Calculated properties

Crystal, Theory, Result
V atom substituting for W in a free-standing 2H-WSe₂ monolayer at +2% biaxial strain, rev-vdW-DF2, charge state with the lowest formation energy at midgap EF -1 e
Ag on S's site in free-standing monolayer 2H-MoS2, HSE06, charge state with the lowest formation energy at midgap EF 0.00 e; q_max (stable charge states) 1 e; most negative stable charge state -1 e
substitutional In at the B site with an adjacent H adatom in a freestanding h-BN monolayer, r²SCAN+rVV10, charge state with the lowest formation energy at midgap EF -1 e
Nb on Mo's site beside an adatom of H in free-standing monolayer 2H-MoTe2, rev-vdW-DF2, charge state with the lowest formation energy at midgap EF 0.00 e